Computed values

[ωB97X-D3(BJ)] gaseous Cr(CO)4(OH2)⁻, doublet, anion of: aquatetracarbonylchromium: highest Hirshfeld spin population on one carbonyl ligand = 0.23, Hirshfeld spin population on the aqua ligand = 0.03